Calculated properties

Crystal; Space group; Functional; Remark; Formation energy from the elements [eV per atom]; measured
InScO3; C2/m, #12; LDA; doubtful: it includes the strain energy of another functional's geometry; -2.80; -
Au3In4Sn; P4mm, #99; PET-OMat-S (machine-learned potential); doubtful: it includes the strain energy of another functional's geometry; -0.09; -
LiSbTe2; R-3m; r²SCAN+D3(BJ); -; -0.52; -
CrNiCl6; R3; PBE; "not the ground state; doubtful: it includes the strain energy of another functional's geometry"; -0.69; -
Cu2ZnO4; I41/a; PBEsol; -; -0.72; -
TaSTe; P-6m2, #187; optB88-vdW; doubtful: it includes the strain energy of another functional's geometry; -0.68; -
ordered Ta0.5Nb0.5Co3; P4/mmm, #123; PBEsol; doubtful: it includes the strain energy of another functional's geometry; -0.20; -
ScHfNi4; F-43m; rev-vdW-DF2; doubtful: it includes the strain energy of another functional's geometry; -0.52; -
Ga2Al2SbPAs2; Ama2, #40; PBEsol; -; -0.30; -
MgZr2P3Cl; P4/mmm; MACE-MPA-0 (machine-learned potential); -; -1.03; -
Sr2ZrTiO6; P4/mmm; PBEsol; doubtful: it includes the strain energy of another functional's geometry; -3.29; -
ordered Ge1.5Si1.5N4; Cc, #9; PBEsol; doubtful: it includes the strain energy of another functional's geometry; -0.70; -
Ga4TeSeS2; P3m1, #156; LDA; -; -0.53; -
MoSSe; P-3m1; optB88-vdW; -; -0.86; -
ordered CoGe0.5Si0.5; P4/mmm, #123; PBE; -; -0.22; -
Rb2EuTl7; Cmcm, #63; PBE+U; -; -0.15; -
Pb3Mg3S2Se4; P4mm, #99; PET-MAD-S 1.6 (machine-learned potential); -; -1.01; -
IrCo2NiSi8; R3m, #160; SevenNet-l3i5 (machine-learned potential); -; -0.47; -
FeMoPBi; Pm, #6; vdW-DF-C09; -; 0.06; -
HfVO4; Cmmm, #65; BLYP; -; -3.04; -
Ge2Si4C; Cm; PET-OMAD-S (machine-learned potential); -; 0.17; -
ZrSiC2; P3m1; PBE; doubtful: it includes the strain energy of another functional's geometry; -0.06; -
MgZnO2; P4/nmm; MACE-MPA-0 (machine-learned potential); -; -2.13; -
Co8GeSi7; R3; SevenNet-l3i5 (machine-learned potential); -; -0.58; -
CO2; Fm-3m; MACE-MPA-0 (machine-learned potential); -; 1.53; -
rock salt HfC; -; optB86b-vdW; -; -1.08; formation enthalpy = -55 kcal/mol (cubic face-centered)
SbGa3Al2N6; Cm, #8; LDA; doubtful: it includes the strain energy of another functional's geometry; -0.70; -
Li3Mn2FeO6; C2/m; PBE+U; -; -2.08; -
Sr2HfSnO6; I4/m; PBE; -; -2.82; -
PtCo4Al7; Pmmm, #47; SevenNet-l3i5 (machine-learned potential); -; -0.49; -
CoMg3O4; Pm, #6; PBEsol; -; -2.11; -
ordered InP0.625As0.375; Pm, #6; PBEsol; doubtful: it includes the strain energy of another functional's geometry; -0.19; -